Simulation summary

When As4 Hf1 Sc2 Ti1 (P2/m, no. 10) is calculated with DFT-r2SCAN, the B0 is 102 GPa.

When Al2 Sc1 Y6 (C2/m, no. 12) is calculated with DFT-r2SCAN, the B0 is 49 GPa.

When Nb1 S2 V1 (Pnma, no. 62) is calculated with DFT-r2SCAN, the B0 is 90 GPa.

When Cu1 La2 Pd1 (P2_1/m, no. 11) is calculated with DFT-r2SCAN, the B0 is 58 GPa.

We ran DFT-r2SCAN on Fe4 Hf1 Ta1 (F-43m, no. 216) and found that its B0 is 178 GPa.

We ran r²SCAN+U on CoCrO4 (Cmcm) and found that its B0 is 79 GPa.

When Li3TiF6 (C2/c) is calculated with r²SCAN+U, the B0 is 53 GPa.

We ran DFT-r2SCAN on Ba2 Ca1 Cu1 F14 Ga2 (C2/c, no. 15) and found that its B0 is 62 GPa.

When V5Mn4Co (P4/mmm) is calculated with DFT-r2SCAN, the B0 is 107 GPa.

When Ge2 O1 Sc2 Y2 (I4/mmm, no. 139) is calculated with DFT-r2SCAN, the B0 is 98 GPa.

We ran DFT-r2SCAN on Cu3 La2 Ni1 (Pmm2, no. 25) and found that its B0 is 76 GPa.

We ran DFT-r2SCAN on Al1 Cu4 Zr5 (P4/mmm, no. 123) and found that its B0 is 121 GPa.